DFT results

1. amorphous Ga-Zn oxide (Ga:Zn = 1:1), O atom (neighbours Ga at 1.89 Å (which has 5 O), Ga at 1.91 Å (5 O), Zn at 2.09 Å (4 O), Zn at 2.32 Å (5 O); 3.71 Å from the defect) at an O vacancy (charge +2; the missing O was bonded to 1 Ga and 3 Zn; nearest metals Ga at 2.1 Å, Zn at 2.7 Å, Zn at 2.8 Å, Zn at 2.9 Å and Ga at 3.2 Å), 1 eV broadening, energy scale calibrated to ZnO's measured peak: r2SCAN with a full core hole (remark: such values missed their lab check; a learned potential made the glass; includes a lasting rearrangement of the glass) onset energy of the oxygen K-edge NEXAFS spectrum at the 0.25 Mb level 532.40 eV, O K-edge XAS intensity-weighted average energy (IWAE, 528–548 eV) 538.47 eV, O K-edge NEXAFS peak position (1st of 2) 534.7 eV, position of the 2nd of 2 oxygen K-edge absorption peaks 539.9 eV
2. amorphous InGaZnO4 (cooled at 3 K/ps), O atom (neighbours Ga at 1.84 Å (which has 4 O), In at 2.16 Å (4 O), In at 2.19 Å (6 O), In at 2.44 Å (6 O); 2.66 Å from the defect) at an O vacancy (charge +2; the missing O was bonded to 2 In, 1 Ga and 1 Zn; nearest metals Zn at 2.3 Å, Ga at 2.3 Å, In at 2.4 Å, In at 2.4 Å and Zn at 3.7 Å), 1 eV broadening, energy scale calibrated to ZnO's measured peak: r2SCAN with half a core hole (remark: such values missed their lab check; a learned potential made the glass) onset energy of the oxygen K-edge NEXAFS spectrum at the 0.25 Mb level 532.03 eV, O K-edge XAS intensity-weighted average energy (IWAE, 528–548 eV) 538.82 eV, O K-edge NEXAFS peak position (1st of 3) 534.2 eV, position of the 2nd of 3 oxygen K-edge absorption peaks 537.4 eV, E_peak (O K-edge absorption, peak 3 of 3) 544.8 eV
3. amorphous In-Ga oxide (In:Ga = 1:5), O atom (neighbours Ga at 1.89 Å (which has 4 O), Ga at 1.95 Å (5 O), In at 2.31 Å (6 O), In at 2.57 Å (6 O)), defect-free, quenched sample 7, 1 eV broadening, energy scale calibrated to ZnO's measured peak: r2SCAN with a full core hole (remark: such values missed their lab check; a learned potential made the glass) onset energy of the oxygen K-edge NEXAFS spectrum at the 0.25 Mb level 532.35 eV, O K-edge XAS intensity-weighted average energy (IWAE, 528–548 eV) 538.57 eV, O K-edge NEXAFS peak position (1st of 3) 533.6 eV, position of the 2nd of 3 oxygen K-edge absorption peaks 540.5 eV, E_peak (O K-edge absorption, peak 3 of 3) 544.5 eV
4. amorphous In-Ga-Zn oxide (In:Ga:Zn = 3:1:2), mean spectrum of 8 random O atoms, defect-free, quenched sample 7, 1 eV broadening, energy scale calibrated to ZnO's measured peak: r2SCAN with a full core hole (remark: such values missed their lab check; a learned potential made the glass) onset energy of the oxygen K-edge NEXAFS spectrum at the 0.25 Mb level 531.63 eV, O K-edge XAS intensity-weighted average energy (IWAE, 528–548 eV) 538.41 eV, O K-edge NEXAFS peak position (1st of 2) 533.6 eV, position of the 2nd of 2 oxygen K-edge absorption peaks 537.9 eV